BEEF-vdW gives a neutral arsenic-on-indium antisite defect (site 3 of 7) in In₇PAs₄Sb₂ (R3m) (42 atoms per supercell, pure elements as reference) (remark: doubtful: it includes the strain energy of another functional's geometry) a formation enthalpy of 0.9 eV. N12 predicts that a neutral palladium-on-bismuth antisite defect (11-fold site) in Bi₂Pd₅ (P-1) (supercell of 28 atoms, under bismuth-rich conditions) (remark: doubtful: it includes the strain energy of another functional's geometry) has a formation enthalpy of 1.9 eV. r²SCAN+rVV10 gives a neutral Te vacancy in CsLaSTe (R3m) (28-atom cell, from the pure elements) a formation enthalpy of 4.2 eV. In the lab, SrMoO4 (I41/a) shows a formation enthalpy of -370 kcal/mol, or -2.67 eV/atom (298 K). DFT-r2SCAN predicts that strontium molybdate (I4₁/amd) has a formation energy of -2.8 eV atom⁻¹.